We ran r²SCAN+rVV10 on the etch step (*Ge)2(*GeH)Ge• + HCl(g) → (*Ge)2(*GeH)GeCl + H(g) (the dangling bond taking Cl from HCl) on Ge(100)-(2×1):H with one H per dimer atom (A_cell = 1.28 nm²) and found that its newly formed Ge–Cl bond distance in the product state is 2.19 angstrom.